Calculated properties

Formula & Space group & Method & Bulk modulus [GPa] \\
\hline
BrSbTe & No. 156 & MACE-MPA-0+D3(BJ) (machine-learned potential) & 22 \\